Calculated properties

Q: What does DD-PBE0 on HSE06 geometries give for C on O's site next to interstitial Cu in alpha-Al2O3 (R-3c) (charge +1, spin 1, about C1 symmetry, nucleus: Cu with 1 C at 1.89 Å, 5 O at 1.98 to 2.11 Å and 2 Al at 2.21 to 2.27 Å, part of the defect, 1.89 Å from the atom with the most spin) (remark: not checked against measurements)?
A: The CQ(⁶³Cu) is -66.5 MHz.